First-principles data

With HSE06 on r²SCAN geometries, we obtain for Cu_Si at the C-core 90° Shockley partial in the basal plane of SiC (P6$_{3}$mc) (4H polytype, Burgers vector 1/3⟨1-100⟩, line along ⟨11-20⟩, glide plane (0001), core structure: glide set, with the single-period reconstruction, one defect per 12.3 Å of line) (remark: the same calculation in r2SCAN missed its lab check in Si) a defect–dislocation interaction energy, attraction counted as positive, Fermi energy 0.51 eV above the valence band edge of 1.89 eV and a defect–dislocation interaction energy, attraction counted as positive, Fermi energy 2.61 eV above the valence band edge of 1.00 eV.